compound & space group & system & method & remark & result & observed \\
\hline
hexagonal Mg2VB6 & No. 191 & - & r²SCAN & - & bulk modulus 192 GPa & - \\
rhombohedral FeNi3 & No. 166 & - & r²SCAN & - & largest atomic moment 3.18 μB; magnetisation 1.41 T; size of the spin polarisation at Fermi level 52 %; lead of parallel spins over the best other order 69 meV per magnetic atom & FeNi3 (Cu3Au type (L1_2), Pm-3m): ordered moment 2.97 μB (for Fe, 298 K, neutron diffraction and magnetization); FeNi3 (Pm-3m): saturation magnetisation 1.265 T (300 K) \\
c-boron phosphide & - & - & r²SCAN & - & density 2.97 g/cm³; energy above competing phases -294 meV/atom; cohesive energy 5.27 eV/atom & density 2.9 g/cm³, cohesive energy 5.1 eV per atom (heats of formation) \\
rhombohedral Fe2Co2RhIr3 & No. 160 & - & r²SCAN & - & formation energy -0.03 eV per atom & - \\
GeH4 & I213 & - & r2SCAN+rVV10 & - & density 2.74 g/cm³; energy above competing phases 145 meV/atom; cohesive energy 2.54 eV/atom & - \\
HoIr & Pm-3m & - & PBE & - & formation energy -0.84 eV per atom & formation enthalpy -161 kJ/mol (298 K, high temperature calorimetry) \\
hexagonal Hf2ReB6 & No. 191 & - & r²SCAN & - & volume 9.4 Å³ per atom & - \\
trigonal Ni2InGa2 & No. 164 & - & r²SCAN & - & volume 15.1 Å³ per atom & - \\
ScRu2C2 & P-3m1 & - & r²SCAN & - & volume 11.9 Å³ per atom & - \\
tetragonal SrBiSe2F & No. 129 & - & HSE06 & - & calculated least direct gap 1.00 eV & - \\
hexagonal Lu2CSb & No. 194 & - & r²SCAN & - & bulk modulus 98 GPa & - \\
monoclinic copper(III) oxide & No. 11 & - & r2SCAN+rVV10 & - & formation energy -0.59 eV per atom & - \\
tetragonal TlVF6 & No. 132 & - & r²SCAN & - & net magnetic moment 0.00 μB per atom & - \\
Mn2F5 & P21 & - & r2SCAN+U+rVV10 & - & volume 12.2 Å³ per atom & - \\
monoclinic RbKAuAs & No. 11 & - & r2SCAN+rVV10 & - & formation energy -0.59 eV per atom & - \\
monoclinic BaMnFe3O7 & No. 9 & - & HSE06 & - & formation energy -2.03 eV per atom & - \\
trigonal RbB2O3F & No. 150 & - & r²SCAN & - & density 3.24 g/cm³; cohesive energy 5.91 eV/atom & - \\
monoclinic Ba2LaTaO6 & No. 14 & - & r²SCAN & - & volume 16.2 Å³ per atom & - \\
hexagonal BaHgZn & No. 194 & NM calculation & r²SCAN & - & volume 30.2 Å³ per atom & - \\
tetragonal molybdenum disilicide & - & - & r²SCAN & - & net magnetic moment 0.00 μB per atom & - \\
CsSnS3 & P-1 & - & r2SCAN+rVV10 & - & net magnetic moment 0.00 μB per atom & - \\
rhombohedral Ti2RuOs4Ge3 & No. 166 & - & r²SCAN & - & density 13.96 g/cm³; cohesive energy 6.34 eV/atom; states at Fermi level 0.08 per eV per atom & - \\
orthorhombic NbBr2Cl2 & No. 71 & - & r2SCAN+rVV10 & - & volume 26.6 Å³ per atom & - \\
hexagonal KBaSb & No. 194 & - & r²SCAN & - & calculated least direct gap 0.44 eV & - \\
rhombohedral Zr3Be5Zn & No. 155 & - & r²SCAN & - & volume 14.2 Å³ per atom & - \\
BaZrSe3 & P-1 & - & HSE06 & - & calculated least direct gap 2.61 eV & - \\
NaCl-type holmium bismuthide & - & - & PBE & 4f moments left out & net magnetic moment 0.00 μB per atom & - \\
NaFe2AsN & Cmcm & - & r²SCAN & - & formation energy -0.23 eV per atom & - \\
zinc-blende strontium oxide & No. 216 & - & r²SCAN & - & density 3.95 g/cm³; energy above competing phases 210 meV/atom; cohesive energy 5.08 eV/atom & SrO (cubic, Fm-3m): cohesive energy 5.2008 eV per atom (0 K); SrO (rock-salt, Fm-3m): density 5.1 g/cm³ \\
orthorhombic Ca3Ni9Zn4In2 & No. 38 & - & r²SCAN & - & density 6.75 g/cm³; energy above competing phases 34 meV/atom; cohesive energy 3.50 eV/atom; states at Fermi level 0.54 per eV per atom & - \\
rhombohedral LaMg3As3 & No. 160 & - & r²SCAN & - & net magnetic moment 0.00 μB per atom & - \\
orthorhombic ZrTcS2Br2 & No. 44 & - & r²SCAN & - & density 5.00 g/cm³; energy above competing phases 83 meV/atom; cohesive energy 4.66 eV/atom & - \\